First-principles data

## 3R-MoSe2
r2SCAN meta-GGA results
1D RMS atomic displacement (Se, 0 K): 3.7 pm
1D RMS atomic displacement (Se, 300 K): 7.6 pm
1D RMS atomic displacement (Mo, 0 K): 3.2 pm
1D RMS atomic displacement (Mo, 300 K): 6.8 pm

## RbNa2SmI6 (space group R3, No. 146)
r2SCAN meta-GGA results
1D RMS atomic displacement (Sm, 0 K): 4.4 pm
1D RMS atomic displacement (Sm, 300 K): 16.7 pm

## Mg3Nb2O8 (space group C2/m, No. 12)
r2SCAN meta-GGA results
1D RMS atomic displacement (O, 0 K): 5.5 pm
1D RMS atomic displacement (O, 300 K): 8.0 pm
1D RMS atomic displacement (Mg, 0 K): 5.0 pm
1D RMS atomic displacement (Mg, 300 K): 7.4 pm
1D RMS atomic displacement (Nb, 0 K): 3.3 pm
1D RMS atomic displacement (Nb, 300 K): 6.4 pm

## Si2SeS3 (space group Cm)
r2SCAN meta-GGA results
1D RMS atomic displacement (Si, 0 K): 5.4 pm
1D RMS atomic displacement (Si, 300 K): 14.5 pm
1D RMS atomic displacement (S, 0 K): 6.2 pm
1D RMS atomic displacement (S, 300 K): 16.3 pm
1D RMS atomic displacement (Se, 0 K): 5.2 pm
1D RMS atomic displacement (Se, 300 K): 16.3 pm

## zinc-blende GeSi (space group F-43m, No. 216)
r2SCAN meta-GGA results
1D RMS atomic displacement (Si, 0 K): 4.8 pm
1D RMS atomic displacement (Si, 300 K): 8.0 pm
1D RMS atomic displacement (Ge, 0 K): 4.0 pm
1D RMS atomic displacement (Ge, 300 K): 7.9 pm

## Th3P4 (space group I-43d)
r2SCAN meta-GGA results
1D RMS atomic displacement (P, 0 K): 4.9 pm
1D RMS atomic displacement (P, 300 K): 7.7 pm
1D RMS atomic displacement (Th, 0 K): 2.9 pm
1D RMS atomic displacement (Th, 300 K): 6.9 pm

## ZnAl2GeN4 (space group I-42m, No. 121)
r2SCAN meta-GGA results
1D RMS atomic displacement (N, 0 K): 4.8 pm
1D RMS atomic displacement (N, 300 K): 6.0 pm
1D RMS atomic displacement (Al, 0 K): 4.2 pm
1D RMS atomic displacement (Al, 300 K): 5.6 pm
1D RMS atomic displacement (Zn, 0 K): 3.9 pm
1D RMS atomic displacement (Zn, 300 K): 6.5 pm

## Al4SiC4 (space group P63mc, No. 186)
r2SCAN meta-GGA results
1D RMS atomic displacement (C, 0 K): 5.0 pm
1D RMS atomic displacement (C, 300 K): 6.1 pm
1D RMS atomic displacement (Al, 0 K): 4.5 pm
1D RMS atomic displacement (Al, 300 K): 6.3 pm
1D RMS atomic displacement (Si, 0 K): 4.1 pm
1D RMS atomic displacement (Si, 300 K): 5.5 pm

## CuBSeS (space group Cc, No. 9)
r2SCAN meta-GGA results
1D RMS atomic displacement (Se, 0 K): 3.7 pm
1D RMS atomic displacement (Se, 300 K): 7.1 pm

## Cu2O (space group Pn-3m, No. 224)
r2SCAN meta-GGA results
1D RMS atomic displacement (O, 0 K): 6.3 pm
1D RMS atomic displacement (O, 300 K): 19.6 pm
1D RMS atomic displacement (Cu, 0 K): 5.9 pm
1D RMS atomic displacement (Cu, 300 K): 19.4 pm

## Sr2ZnSbN (space group P21/m)
r2SCAN meta-GGA results
1D RMS atomic displacement (N, 0 K): 6.5 pm
1D RMS atomic displacement (N, 300 K): 10.2 pm
1D RMS atomic displacement (Zn, 0 K): 4.5 pm
1D RMS atomic displacement (Zn, 300 K): 9.9 pm
1D RMS atomic displacement (Sr, 0 K): 4.3 pm
1D RMS atomic displacement (Sr, 300 K): 9.6 pm

## CuAl5Se8 (space group C2, No. 5)
r2SCAN meta-GGA results
1D RMS atomic displacement (Al, 0 K): 5.2 pm
1D RMS atomic displacement (Al, 300 K): 9.8 pm
1D RMS atomic displacement (Cu, 0 K): 5.4 pm
1D RMS atomic displacement (Cu, 300 K): 13.1 pm
1D RMS atomic displacement (Se, 0 K): 4.4 pm
1D RMS atomic displacement (Se, 300 K): 9.9 pm

## CaAl2O4 (space group P21/m)
r2SCAN meta-GGA results
1D RMS atomic displacement (O, 0 K): 4.9 pm
1D RMS atomic displacement (O, 300 K): 6.3 pm
1D RMS atomic displacement (Al, 0 K): 4.1 pm
1D RMS atomic displacement (Al, 300 K): 5.6 pm
1D RMS atomic displacement (Ca, 0 K): 4.5 pm
1D RMS atomic displacement (Ca, 300 K): 7.0 pm

## θ-Al2O3 (space group C2/m)
r2SCAN meta-GGA results
1D RMS atomic displacement (O, 0 K): 4.9 pm
1D RMS atomic displacement (O, 300 K): 6.3 pm
1D RMS atomic displacement (Al, 0 K): 4.2 pm
1D RMS atomic displacement (Al, 300 K): 5.7 pm

## boron subarsenide (B6As)
r2SCAN meta-GGA results
1D RMS atomic displacement (B, 0 K): 5.0 pm
1D RMS atomic displacement (B, 300 K): 5.8 pm
1D RMS atomic displacement (As, 0 K): 3.2 pm
1D RMS atomic displacement (As, 300 K): 4.9 pm

## Lu4Zr3O12 (space group P1, No. 1)
r2SCAN meta-GGA results
1D RMS atomic displacement (O, 0 K): 5.4 pm
1D RMS atomic displacement (O, 300 K): 7.7 pm
1D RMS atomic displacement (Zr, 0 K): 3.3 pm
1D RMS atomic displacement (Zr, 300 K): 6.2 pm
1D RMS atomic displacement (Lu, 0 K): 3.0 pm
1D RMS atomic displacement (Lu, 300 K): 6.5 pm

## Lu6WO12 (space group R-3, No. 148)
r2SCAN meta-GGA results
1D RMS atomic displacement (O, 0 K): 5.5 pm
1D RMS atomic displacement (O, 300 K): 8.0 pm
1D RMS atomic displacement (Lu, 0 K): 3.0 pm
1D RMS atomic displacement (Lu, 300 K): 6.8 pm
1D RMS atomic displacement (W, 0 K): 2.6 pm
1D RMS atomic displacement (W, 300 K): 5.6 pm

## Ag2CdSiTeS3 (space group Cm, No. 8)
r2SCAN meta-GGA results
1D RMS atomic displacement (Cd, 0 K): 4.9 pm
1D RMS atomic displacement (Cd, 300 K): 14.6 pm
1D RMS atomic displacement (Te, 0 K): 4.2 pm
1D RMS atomic displacement (Te, 300 K): 13.1 pm

## AlN (space group F-43m)
r2SCAN meta-GGA results
1D RMS atomic displacement (N, 0 K): 4.8 pm
1D RMS atomic displacement (N, 300 K): 5.9 pm
1D RMS atomic displacement (Al, 0 K): 4.2 pm
1D RMS atomic displacement (Al, 300 K): 5.6 pm

## Y2HfS5 (space group Pnma, No. 62)
r2SCAN meta-GGA results
1D RMS atomic displacement (S, 0 K): 4.9 pm
1D RMS atomic displacement (S, 300 K): 8.0 pm
1D RMS atomic displacement (Y, 0 K): 3.9 pm
1D RMS atomic displacement (Y, 300 K): 8.1 pm
1D RMS atomic displacement (Hf, 0 K): 3.1 pm
1D RMS atomic displacement (Hf, 300 K): 7.2 pm

## Na3In(PO4)2 (space group C2/m, No. 12)
r2SCAN meta-GGA results
1D RMS atomic displacement (O, 0 K): 6.0 pm
1D RMS atomic displacement (O, 300 K): 9.9 pm
1D RMS atomic displacement (Na, 0 K): 6.8 pm
1D RMS atomic displacement (Na, 300 K): 12.5 pm
1D RMS atomic displacement (P, 0 K): 4.0 pm
1D RMS atomic displacement (P, 300 K): 6.9 pm

## BaErCuSe3 (space group Cmcm, No. 63)
r2SCAN meta-GGA results
1D RMS atomic displacement (Cu, 0 K): 5.2 pm
1D RMS atomic displacement (Cu, 300 K): 11.9 pm
1D RMS atomic displacement (Se, 0 K): 4.2 pm
1D RMS atomic displacement (Se, 300 K): 9.2 pm
1D RMS atomic displacement (Ba, 0 K): 4.1 pm
1D RMS atomic displacement (Ba, 300 K): 10.8 pm

## CuGa3As2Te2 (space group P-4m2)
r2SCAN meta-GGA results
1D RMS atomic displacement (Te, 0 K): 3.8 pm
1D RMS atomic displacement (Te, 300 K): 9.5 pm

## InSe3 (space group P1, No. 1)
r2SCAN meta-GGA results
1D RMS atomic displacement (Se, 0 K): 5.0 pm
1D RMS atomic displacement (Se, 300 K): 15.4 pm
1D RMS atomic displacement (In, 0 K): 4.6 pm
1D RMS atomic displacement (In, 300 K): 15.6 pm